First-principles data

With PBE, we obtain for Er2TbCo13C2 [P6/mmm, no. 191] a lattice constant a of 4.963 angstrom and a unit-cell edge length c of 10.58 angstrom.